First-principles data

1. Hf2 Mg2 Ti1 (space group I4/mmm), neutral Hf vacancy, calculated in a cell of 25 atoms: DFT (PBEsol) DOS near EF (about ±0.4 eV) 0.818 states/eV per atom
2. Al9 Ba1 Ni2 (space group P6/mmm): DFT-LDA DOS near EF (about ±0.4 eV) 0.348 states/eV per atom
3. Nb2Mo2CN3 (space group P2/m), P substituting for N (site 2 of 3), 1 in 12: HSE06 hybrid DFT DOS near EF (about ±0.4 eV) 0.213 states/eV per atom
4. rutile VO2 (space group P42/mnm), Si substituting for O, 1 in 16: DFT (PBEsol) DOS near EF (about ±0.4 eV) 0.476 states/eV per atom, near-EF spin polarization 73.89 %, total spin magnetic moment of the cell 12 Bohr magnetons, largest atomic spin magnetic moment 1.421 Bohr magnetons